DFT results

When intermetallic Fe$_{4}$CoNi [P2/m] is calculated with MEAM (force field), the V/N is 11.7 Å³ per atom.